{"formula": "rhombohedral CoAg2Cu(11-20) slab", "sg": "No. 160", "case": "5.4-Å-thick slab", "xc": "HSE06", "theoretical bandgap [eV]": 0.00}
{"formula": "wurtz-stannite Cu2HgSiS4", "case": "Ru substitutional on Si (Ru_Si), 1 out of 4", "xc": "LDA", "theoretical largest eigenvalue gap in the neighborhood of the Fermi level [eV]": 0.292, "theoretical energy of the lowest unoccupied state relative to the highest occupied state [eV]": 0.292}
{"formula": "Ni3InBi", "sg": "P-6m2", "case": "(11-20) surface, 8.5 Å film", "xc": "PBEsol", "theoretical bandgap [eV]": 0.00}
{"formula": "trigonal Pb3Se2Te(11-20) slab", "sg": "No. 164", "case": "6.6-Å-thick slab", "xc": "PBEsol", "E_surf [J/m²]": 0.55}